Calculated properties

crystal	symmetry	case	functional	computed bandgap energy [eV]
hexagonal RuPt	P-6m2	-1.5% biaxial strain in the (11-20) plane	optB88-vdW	0.0